Calculated properties

When an Au dopant on a Zn site (Au_Zn) in wurtzite ZnO (P6₃mc, #186) (charge +2, spin 1/2, about Cs symmetry, nucleus: Zn with 4 O at 1.93 to 2.05 Å, 2.03 Å from the atom with the most spin) is calculated with HSE (remark: the isotropic part lacks core polarization), the isotropic hyperfine coupling constant of ⁶⁷Zn is -10.4 MHz and the Zn-67 anisotropic HFCC A_dip (A∥ = A_iso + 2A_dip) is 0.50 MHz. We ran r²SCAN on HSE06 geometries on the Zn vacancy complexed with a Si dopant on a Ga site (V_Zn–Si_Ga) in monoclinic InGaZnO₄ (P2/m, #10) (Ga and Zn ordered in rows, charge 0, spin 1/2, about C1 symmetry, nucleus: Zn with 4 O at 1.97 to 1.99 Å, 1.99 Å from the atom with the most spin) (remark: this charge is never the stable one; the isotropic part lacks core polarization) and found that its isotropic hyperfine coupling constant of ⁶⁷Zn is -16.3 MHz and its Zn-67 anisotropic HFCC A_dip (A∥ = A_iso + 2A_dip) is -1.55 MHz. When the In vacancy complexed with a Zn dopant on an In site (V_In–Zn_In) in bixbyite In₂O₃ (charge -1, spin 1/2, on the In site with 6 O at a mean 2.18 Å and the In site with 6 O at a mean 2.19 Å, about C1 symmetry, nucleus: Zn with 5 O at 2.04 to 2.17 Å, part of the defect, 2.73 Å from the atom with the most spin) is calculated with PBEsol on HSE06 geometries (remark: the isotropic part lacks core polarization), the isotropic hyperfine coupling constant of ⁶⁷Zn is -2.27 MHz and the Zn-67 anisotropic HFCC A_dip (A∥ = A_iso + 2A_dip) is 0.45 MHz. When F at an interstitial site complexed with a substitutional Zn dopant (Fᵢ–Zn_Si) in diamond cubic Si (Fd3̄m, #227) (charge +1, spin 1, about Cs symmetry, nucleus: Zn with 1 F at 2.09 Å and 3 Si at 2.42 to 2.44 Å, part of the defect, 2.44 Å from the atom with the most spin) is calculated with PBEsol on HSE06 geometries (remark: the ground state is unsure; not fully relaxed; sensitive to the k-mesh; the isotropic part lacks core polarization), the isotropic hyperfine coupling constant of ⁶⁷Zn is -8.70 MHz and the Zn-67 anisotropic HFCC A_dip (A∥ = A_iso + 2A_dip) is -4.06 MHz.